Computed values

Formula; Functional; Interface energy [J m⁻²]
gadolinium/aluminum arsenide (110) contact; r2SCAN; -1.94
osmium/boron phosphide (110) contact; r2SCAN; 2.53